Hf in place of one Si atom 0.6 Å below the Si-terminated C54-TiSi2(111) surface, axes a < b < c; BEEF-vdW on rescaled rev-vdW-DF2 geometries (remark: the same calculation in rev-vdW-DF2 missed its lab check on pure metals; the clean surface is partly reconstructed); substitutional energy of Hf at the Si site (μ_Hf and μ_Si from the pure solids): 1.57 eV; segregation energy ΔE_seg referenced to a like site 4.4 Å beneath the surface (negative values favour this site): 0.32 eV
one Ru dopant at a first-layer Nb lattice site of the Nb(110) slab; r2SCAN+rVV10 on rescaled rev-vdW-DF2 geometries (remark: the same calculation in rev-vdW-DF2 missed its lab check on pure metals); substitutional energy of Ru at the Nb site (μ_Ru and μ_Nb from the pure solids): -0.75 eV; segregation energy ΔE_seg referenced to a like site 4.6 Å beneath the surface (negative values favour this site): 0.46 eV
B_W in W(100) (site depth 4.6 Å), B moves off-site on relaxation; BEEF-vdW on rescaled rev-vdW-DF2 geometries (remark: the same calculation in rev-vdW-DF2 missed its lab check on pure metals); substitution energy of B for W (B referenced to gas-phase BH3 minus 3/2 H2, W to solid W): 2.18 eV
one Mg dopant at a first-layer Cu lattice site of the Cu(100) slab; BEEF-vdW on rescaled rev-vdW-DF2 geometries (remark: the same calculation in rev-vdW-DF2 missed its lab check on pure metals); substitutional energy of Mg at the Cu site (μ_Mg and μ_Cu from the pure solids): -0.60 eV; segregation energy ΔE_seg referenced to a like site 5.4 Å beneath the surface (negative values favour this site): -0.43 eV
Ga substituting for one Al atom at a depth of 4.0 Å in Al-terminated Al3Ti(110); r2SCAN+rVV10 on rescaled rev-vdW-DF2 geometries (remark: the same calculation in rev-vdW-DF2 missed its lab check on pure metals); substitution energy of Ga for Al (Ga referenced to gas-phase GaH3 minus 3/2 H2, Al to solid Al): -1.62 eV
N in place of one Al atom in the top plane of the Al-terminated NiAl(100) surface, N relaxes off the site; r2SCAN+rVV10 on rescaled rev-vdW-DF2 geometries (remark: the same calculation in rev-vdW-DF2 missed its lab check on pure metals; the clean slab may be magnetic; metastable, as the impurity lies over 1 eV lower away from the site); substitution energy of N for Al (N referenced to gas-phase NH3 minus 3/2 H2, Al to solid Al): 2.72 eV
C in place of one Si atom 4.4 Å below the Co/Si-terminated CoSi(100) surface; r2SCAN+rVV10 on rescaled rev-vdW-DF2 geometries (remark: the same calculation in rev-vdW-DF2 missed its lab check on pure metals; the slab may have a lower magnetic state; the clean slab may be magnetic); ΔE_sub for C replacing Si, with μ(C) = E(CH4, gas) − 2 E(H2, gas) and μ(Si) = E(solid Si) per atom: 5.23 eV
Sn_Mo in Mo(110) (site depth 2.1 Å); RPBE on rescaled rev-vdW-DF2 geometries (remark: the same calculation in rev-vdW-DF2 missed its lab check on pure metals); substitution energy referenced to solid α-Sn and solid Mo: 1.00 eV; segregation energy ΔE_seg referenced to a like site 4.4 Å beneath the surface (negative values favour this site): 0.24 eV
Ga in place of one Ir atom 2.2 Å below the stepped Ir(211) surface; RPBE on rescaled rev-vdW-DF2 geometries (remark: the same calculation in rev-vdW-DF2 missed its lab check on pure metals); substitution energy of Ga for Ir (Ga referenced to gas-phase GaH3 minus 3/2 H2, Ir to solid Ir): -1.81 eV; segregation energy ΔE_seg referenced to a like site 4.6 Å beneath the surface (negative values favour this site): -0.48 eV
Ru_Rh in Rh(110) (site depth 4.0 Å); rev-vdW-DF2 (remark: this method missed its lab check on pure metals); substitutional energy of Ru at the Rh site (μ_Ru and μ_Rh from the pure solids): 0.00 eV; segregation energy ΔE_seg referenced to a like site 5.2 Å beneath the surface (negative values favour this site): -0.02 eV
I in place of one Al atom in the top plane of the Al-terminated Al3Ta(110) surface, I relaxes off the site; RPBE on rescaled rev-vdW-DF2 geometries (remark: the same calculation in rev-vdW-DF2 missed its lab check on pure metals); incorporation energy of I in place of Al (I supplied by gaseous HI minus ½ H2, displaced atom going to crystalline Al): -0.01 eV; segregation energy ΔE_seg referenced to a like site 5.3 Å beneath the surface (negative values favour this site): -4.60 eV
In substituting for one Si atom at a depth of 1.9 Å in Si-terminated NbSi2(10-12); rev-vdW-DF2 (remark: this method missed its lab check on pure metals; not fully relaxed); substitution energy of In for Si (In referenced to gas-phase InH3 minus 3/2 H2, Si to solid Si): -0.03 eV; segregation energy ΔE_seg referenced to a like site 4.1 Å beneath the surface (negative values favour this site): 0.22 eV
Al/Co-terminated CoAl(110) with one Co atom 0.2 Å below the surface replaced by P, P moves off-site on relaxation; r2SCAN+rVV10 on rescaled rev-vdW-DF2 geometries (remark: the same calculation in rev-vdW-DF2 missed its lab check on pure metals; the slab may have a lower magnetic state); P-for-Co substitutional energy with μ(P) = E(PH3, gas) − (3/2)E(H2, gas) and μ(Co) = E(FM bulk Co) per atom: -0.40 eV; segregation energy ΔE_seg referenced to a like site 4.1 Å beneath the surface (negative values favour this site): -2.88 eV
Sb_Ni in NiSi(111) (Ni/Si-terminated, site depth 0.5 Å), crystal axes b, a, c in order of increasing length; BEEF-vdW on rescaled rev-vdW-DF2 geometries (remark: the same calculation in rev-vdW-DF2 missed its lab check on pure metals; a host atom moved far off its site; metastable, as the impurity lies lower away from the site); Sb-for-Ni substitutional energy with μ(Sb) = E(SbH3, gas) − (3/2)E(H2, gas) and μ(Ni) = E(FM bulk Ni) per atom: -0.49 eV
As_Si in RhSi(011) (MnP type, Si termination, depth 1.4 Å), crystal axes b, a, c in order of increasing length; BEEF-vdW on rescaled rev-vdW-DF2 geometries (remark: the same calculation in rev-vdW-DF2 missed its lab check on pure metals); substitution energy of As for Si (As referenced to gas-phase AsH3 minus 3/2 H2, Si to solid Si): -0.13 eV; segregation energy ΔE_seg referenced to a like site 4.2 Å beneath the surface (negative values favour this site): -0.17 eV
Nb substituting for one Al atom at a depth of 2.8 Å in Al-terminated RuAl(100); BEEF-vdW on rescaled rev-vdW-DF2 geometries (remark: the same calculation in rev-vdW-DF2 missed its lab check on pure metals); substitutional energy of Nb at the Al site (μ_Nb and μ_Al from the pure solids): 0.07 eV; segregation energy ΔE_seg referenced to a like site 5.8 Å beneath the surface (negative values favour this site): 0.21 eV
substitutional Cl at the Mo site 2.4 Å below the Si-terminated Mo3Si(110) surface; BEEF-vdW on rescaled rev-vdW-DF2 geometries (remark: the same calculation in rev-vdW-DF2 missed its lab check on pure metals; metastable, as a structure with a displaced host atom lies over 1 eV lower); incorporation energy of Cl in place of Mo (Cl supplied by gaseous HCl minus ½ H2, displaced atom going to crystalline Mo): 4.76 eV; segregation energy ΔE_seg referenced to a like site 4.1 Å beneath the surface (negative values favour this site): 0.18 eV
Sb_Ti in Ti(0001) (site depth 4.5 Å); RPBE on rescaled rev-vdW-DF2 geometries (remark: the same calculation in rev-vdW-DF2 missed its lab check on pure metals; magnetic, but relaxed without spin); substitution energy of Sb for Ti (Sb referenced to gas-phase SbH3 minus 3/2 H2, Ti to solid Ti): -2.22 eV
P in place of one Si atom 1.5 Å below the Si-terminated IrSi(011) surface, axes b < a < c; BEEF-vdW on rescaled rev-vdW-DF2 geometries (remark: the same calculation in rev-vdW-DF2 missed its lab check on pure metals); substitution energy of P for Si (P referenced to gas-phase PH3 minus 3/2 H2, Si to solid Si): 0.08 eV; segregation energy ΔE_seg referenced to a like site 4.5 Å beneath the surface (negative values favour this site): -0.12 eV
Cu in place of one Si atom 1.9 Å below the Si-terminated TaSi2(10-12) surface; rev-vdW-DF2 (remark: this method missed its lab check on pure metals); substitutional energy of Cu at the Si site (μ_Cu and μ_Si from the pure solids): 1.40 eV; segregation energy ΔE_seg referenced to a like site 4.2 Å beneath the surface (negative values favour this site): 0.12 eV
As in place of one Ru atom 3.9 Å below the stepped Ru(10-15) surface; r2SCAN+rVV10 on rescaled rev-vdW-DF2 geometries (remark: the same calculation in rev-vdW-DF2 missed its lab check on pure metals); substitution energy of As for Ru (As referenced to gas-phase AsH3 minus 3/2 H2, Ru to solid Ru): 0.15 eV
Ru in place of one Si atom 0.6 Å below the Si-terminated hexagonal MoSi2(10-11) surface; rev-vdW-DF2 (remark: this method missed its lab check on pure metals); substitutional energy of Ru at the Si site (μ_Ru and μ_Si from the pure solids): 1.48 eV; segregation energy ΔE_seg referenced to a like site 4.5 Å beneath the surface (negative values favour this site): -0.62 eV
Ir substituting for one Si atom at a depth of 4.5 Å in Si-terminated CoSi2(111); rev-vdW-DF2 (remark: this method missed its lab check on pure metals; the thin clean slab is slightly more stable with its upper planes slid); substitutional energy of Ir at the Si site (μ_Ir and μ_Si from the pure solids): 0.33 eV; segregation energy ΔE_seg referenced to a like site 6.1 Å beneath the surface (negative values favour this site): -0.03 eV
Cu in place of one Ni atom in the top plane of the ferromagnetic Ni(100) surface; r2SCAN+rVV10 on rescaled rev-vdW-DF2 geometries (remark: the same calculation in rev-vdW-DF2 missed its lab check on pure metals); energy to replace one nickel atom with copper, using solid copper and ferromagnetic solid nickel as reservoirs: -0.17 eV; segregation energy ΔE_seg referenced to a like site 5.2 Å beneath the surface (negative values favour this site): -0.37 eV